DFT results

Formula & Space group & Functional & Formation energy from the elements [eV atom⁻¹] & lab value \\
\hline
SrNi$_{2}$Ga$_{9}$ & P6/mmm, hexagonal & r2SCAN & -0.30 & - \\
BaPtCl$_{4}$ & I$\bar{4}$m2, tetragonal & r²SCAN+rVV10 & -1.75 & - \\
Nb$_{2}$IrB$_{2}$ & Immm, orthorhombic & r2SCAN & -0.76 & - \\
PdInTaO$_{6}$ & P4$_{2}$nm, tetragonal & r2SCAN & -1.84 & - \\
Na4OsH6 & R-3c & r2SCAN & -0.33 & - \\
HfRh$_{2}$Au & P4/mmm, tetragonal & r2SCAN & -0.75 & - \\
Sr$_{2}$AuAl$_{3}$ & Fmmm, orthorhombic & r2SCAN & -0.43 & - \\
Rb-microcline (RbAlSi$_{3}$O$_{8}$) & - & r2SCAN & -3.05 & - \\
LaYAg$_{4}$ & Cmmm, orthorhombic & r2SCAN & -0.26 & - \\
LaRhIn$_{2}$ & Cmcm, orthorhombic & r2SCAN & -0.77 & - \\
TaBr5 & C2/m & r²SCAN+rVV10 & -1.05 & TaBr5 (phase not stated): formation enthalpy = -598.3 kJ/mol (single crystal, 298 K) \\
Pd$_{15}$PtBi$_{4}$ & P4/mmm, tetragonal & r2SCAN & -0.19 & - \\
Ga6GeTe10 & C2 & r²SCAN+rVV10 & -0.34 & - \\
SrPtAu$_{11}$ & C2/m, monoclinic & r2SCAN & -0.23 & - \\
Y$_{2}$Ir$_{3}$Al & R$\bar{3}$m, rhombohedral & r2SCAN & -0.98 & - \\
NaTl$_{3}$Np$_{3}$S$_{8}$ & R$\bar{3}$m, rhombohedral & r²SCAN+rVV10 & -1.35 & - \\